DFT results

According to DFT-PBEsol, SrPbCl6 (strontium lead chloride) (space group No. 166) (remark: doubtful: it includes the strain energy of another functional's geometry) has a formation energy from the elements of -1.31 eV per atom. At the DFT-PBEsol level, In6Al2O (space group Fm-3m) shows a formation energy from the elements of -0.03 eV per atom. According to AM05, Cd2Hg2SeTe3 (space group No. 156) (remark: doubtful: it includes the strain energy of another functional's geometry) has a formation energy from the elements of -0.29 eV per atom. At the DFT-PBEsol level, CoCu (space group C2) shows a formation energy from the elements of 0.15 eV per atom. According to DFT-HSE06, YMnCuAs2 (yttrium manganese copper arsenide) (space group No. 119) (remark: not the ground state; doubtful: it includes the strain energy of another functional's geometry) has a formation energy from the elements of -0.66 eV per atom. At the AM05 level, BaLa2Co intermetallic (space group No. 166) shows a formation energy from the elements of -0.01 eV per atom. According to DFT-PBEsol, Ba3ZnSe4 (barium zinc selenide) (space group No. 167) has a formation energy from the elements of -1.70 eV per atom. According to DFT-HSE06, BeZnSe2 (space group Cc) has a formation energy from the elements of -0.88 eV per atom.